Simulation summary

PdNi (P-3m1) / MEAM (force field) / elastic constant C44 48.90 GPa